MS2 predicts that VAsCl (space group P3m1, trigonal) has a total magnetic moment per atom of 0.30 μB per atom.